Computed values

Within r2SCAN+rVV10, an individual Ta atom on an uncovered TiN(100) substrate (remark: this method missed its lab check on barriers; the program warned about an electronic state) is found to have an Ed (hopping, easiest direction) of 0.478 eV.
Within r2SCAN+rVV10, a single Cu adatom on a single pseudomorphic layer of W on Ru(0001) (remark: not checked against measurements; the added element's arrangement is assumed) is found to have an Ed (hopping, easiest direction) of 0.088 eV.
isolated Au_ad on H:Si(100)-(2×1) (one Si–H bond per dimer atom) was studied in rev-vdW-DF2 (remark: the same calculation in r2SCAN+rVV10 missed its lab check on barriers), where its Ed (hopping, easiest direction) equals 0.850 eV.
a single W adatom on Cu(111) with In in a quarter of its top layer was studied in DFT (PBEsol) (remark: not checked against measurements; the adatom is metastable, as it's lower once it enters or rearranges the surface; functionals disagree on its spin; the added element's arrangement is assumed), where its Ed (hopping, easiest direction) equals 0.763 eV and its adatom–substrate atom exchange barrier equals 0.829 eV.
Within RPBE, a single Co adatom on a single pseudomorphic layer of Mo on Ta(110) (remark: not checked against measurements; the added element's arrangement is assumed) is found to have an Ed (hopping, easiest direction) of 0.438 eV and an adatom–substrate atom exchange barrier of 0.774 eV.
a single In adatom on Co(0001) was studied in r2SCAN+rVV10 (remark: this method missed its lab check on barriers), where its Ed (hopping, easiest direction) equals 0.061 eV.
a single Rh adatom on Rh(111) with 1/4 ML of adsorbed I was studied in DFT (PBEsol) (remark: not checked against measurements; the added element's arrangement is assumed), where its Ed (hopping, easiest direction) equals 0.218 eV.
a single Al adatom on Al(111) under 3% of biaxial compression was studied in RPBE (remark: not checked against measurements), where its Ed (hopping, easiest direction) equals 0.015 eV.
Within DFT (PBEsol), a single Mo adatom on Mo(110) at +3% biaxial strain (remark: not checked against measurements) is found to have an Ed (hopping, easiest direction) of 0.614 eV.
a single Ag adatom on Ag(111) was studied in DFT (PBEsol) (remark: the same calculation in r2SCAN+rVV10 missed its lab check on barriers), where its Ed (hopping, easiest direction) equals 0.068 eV.
Within RPBE, a single Nb adatom on a pseudomorphic Nb overlayer one atomic layer thick on W(110) (remark: not checked against measurements; the added element's arrangement is assumed) is found to have an Ed (hopping, easiest direction) of 0.294 eV.
Within DFT (PBEsol), a single P atom adsorbed on monolayer MoS₂ (remark: the same calculation in r2SCAN+rVV10 missed its lab check on barriers) is found to have an Ed (hopping, easiest direction) of 0.338 eV.
Within RPBE, a single Pt adatom on a pseudomorphic Pt overlayer one atomic layer thick on Ir(111) (remark: not checked against measurements; the added element's arrangement is assumed) is found to have an Ed (hopping, easiest direction) of 0.232 eV.
Within DFT (PBEsol), an individual Ru atom on an uncovered InP(110) substrate (remark: the same calculation in r2SCAN+rVV10 missed its lab check on barriers; the adatom is metastable, as it's lower once it enters or rearranges the surface; it may sink or react before it hops; it lies within the top layers, so is no ordinary adatom; assumes that the spin changes freely along the path) is found to have an Ed (hopping, easiest direction) of 0.625 eV and a hopping diffusion barrier along the second easiest direction of 1.840 eV.
Within RPBE, a single Rh atom adsorbed on the bare (001) surface of W₂N in the tetragonal β-Mo₂N structure (remark: the same calculation in r2SCAN+rVV10 missed its lab check on barriers; the surface is metastable, as it has a lower form) is found to have an Ed (hopping, easiest direction) of 1.242 eV and a hopping diffusion barrier along the second easiest direction of 1.306 eV.